At the DFT-r2SCAN level, TiMoN (No. 15) shows a computed Eg of 0.00 eV.
At the HSE06@PBE level, ZrPtS4 (No. 164) shows a computed Eg of 1.21 eV.
At the HSE06@PBE level, BaAl2HfO6 (No. 123) shows a computed Eg of 3.84 eV.
According to DFT (LDA), corrosive sublimate (No. 166) has a computed Eg of 1.79 eV. Experiment gives HgCl2 (Pnma) a band gap of 4.4 eV.
According to HSE06+D3(BJ), defect chalcopyrite zinc indium selenide ((001) plane strained biaxially by -1%) has a computed Eg of 1.89 eV. Measurements on unstrained ZnIn2Se4 (defect chalcopyrite, I-4) find a band gap of 1.82 eV (298 K).
At the HSE06@PBE level, ordered Sn0.75Si0.25Se2 (No. 164) ((0001) in-plane biaxial strain of -2.25%, no out-of-plane cell relaxation) (remark: doubtful: the step to a band edge, which was taken from another method's bands, may not hold here) shows a computed Eg of 0.77 eV.
According to DFT-PBEsol, hafnium(IV) carbide (No. 194) (in the HfN lattice) has a computed Eg of 0.00 eV.
According to HSE06@PBE, Ca3SnI8 (P3m1) (on the lattice of Pb3SnI8) has a computed Eg of 2.70 eV.